crystal	system	theory	remark	result
β-Si₃N₄(0001) slab covered with 6.0 Cl/nm² and 6.0 NH/nm²	etch step (*N)2(*NH)SiCl + HCl(g) → (*N)2SiCl2···*NH2 (HCl adding across the Si-N back bond (to *NH)), 1.50 nm² cell	rev-vdW-DF2//r2SCAN+rVV10	not checked against measurements	adsorption energy ΔE_ads of the unreacted species (more negative = more strongly bound) -0.16 eV; energy change on forming the product from the separated reactants 1.66 eV
Si0.5Ge0.5(100), with OH on each dimer's Si and H on its Ge, on alternate sides of the row	etch step (*Ge)(*GeH)(*Si)Si(OH) + HBr(g) → (*Ge)(*GeH)(*Si)SiBr + H2O(g) (HBr replacing OH), at the Si that starts bonded to O at 1.66, Si at 2.36, Ge at 2.40 and Ge at 2.47 Å, whose 1.66 Å bond breaks, 1.22 nm² cell	HSE06-D3(BJ)//r2SCAN+rVV10 with a CCSD(T) cluster correction	not checked against measurements; one random arrangement of the alloy	adsorption energy ΔE_ads of the unreacted species (more negative = more strongly bound) -0.41 eV; E_rxn (non-interacting products minus non-interacting reactants) -0.35 eV; energy of reaction from infinitely separated reactants to surface-bound products prior to desorption -0.70 eV; desorption energy E_des of the volatile product 0.35 eV
Ge(111), with one H on each top Ge atom	etch step (*Ge)SiHF2 + HF(g) → *GeH + SiHF3(g) (HF breaking the last Si-Ge back bond), 1.25 nm² cell	rev-vdW-DF2//r2SCAN+rVV10	not checked against measurements	adsorption energy ΔE_ads of the unreacted species (more negative = more strongly bound) -0.23 eV; E_rxn (non-interacting products minus non-interacting reactants) -1.13 eV; energy of reaction from infinitely separated reactants to surface-bound products prior to desorption -1.27 eV; desorption energy E_des of the volatile product 0.14 eV
hydroxylated monoclinic HfO2(001), with 7.6 bridging OH per nm²	etch step *Hf + *OH + HF(g) → *Hf-F + H2O(g) (HF turning OH into H2O), 1.06 nm² cell	r2SCAN+rVV10	not checked against measurements	adsorption energy E_ads prior to reaction, with negative values for exothermic adsorption -0.79 eV; energy of the separated products relative to the separated reactants -0.24 eV; lowest reaction energy found among the sites, separated reactants to separated products -0.46 eV; energy change from the separated reactants to the products as adsorbed, desorption not included -0.91 eV
α-cristobalite SiO2(101) with 4.9 single silanols per nm²	reaction O-GaMe2* + NH3 → O-GaMe(NH2)* + CH4 (co-reactant's ligand exchange; following O-H* + GaMe3 → O-GaMe2* + CH4; the grafted Ga is bonded to one O and one OH of the surface), 1.63 nm² cell	ωB97M-V//r2SCAN+rVV10 with a CCSD(T) cluster correction	not checked against measurements	E_ads of the unreacted molecule (negative = bound) -1.01 eV; reaction energy with both reactants and products at infinite separation -0.31 eV; E_rxn with the gaseous product still adsorbed, relative to the separated reactants -0.46 eV; energy of desorption of the gaseous product 0.15 eV
hydrogen-covered GaN(0001)	reaction SiH4(g) + H* → SiH3* + H2(g) (exchange with a surface group; the molecule's Si atom gives one of its own H atoms to the leaving group, and takes the surface's) at a surface Ga atom, H on three top atoms in four, 1.05 nm² cell	rev-vdW-DF2//r2SCAN+rVV10	not checked against measurements	E_ads of the unreacted molecule (negative = bound) -0.54 eV; reaction energy with both reactants and products at infinite separation -0.18 eV; E_rxn with the gaseous product still adsorbed, relative to the separated reactants -0.35 eV; energy of desorption of the gaseous product 0.17 eV
clean Si(001)-2×1	reaction SiH2Cl2(g) → SiHCl2* + H* (dissociative adsorption) at facing atoms of two dimer rows (bare Si and bare Si), 2.36 nm² cell	rev-vdW-DF2//r2SCAN+rVV10	not checked against measurements	E_ads of the unreacted molecule (negative = bound) -0.36 eV
HfF4(100) with one added HfF4 unit	ligand transfer F* + HCl → Cl* + HF, which hands Cl to the added Hf atom (originally bonded to 6 F), 1.52 nm² cell	ωB97M-V//r2SCAN+rVV10	not checked against measurements	adsorption energy E_ads prior to reaction, with negative values for exothermic adsorption -0.50 eV; energy of the separated products relative to the separated reactants 0.24 eV; energy change from the separated reactants to the products as adsorbed, desorption not included -0.25 eV; ΔE_des of the gaseous product 0.50 eV